{"compound": "CCHCHCHC* + O* -> CCHCHCC* + OH* on Mo (110)", "method": "r²SCAN+rVV10//rev-vdW-DF2", "remark": "not checked against measurements", "reaction energy (each species adsorbed separately) [eV]": 0.68}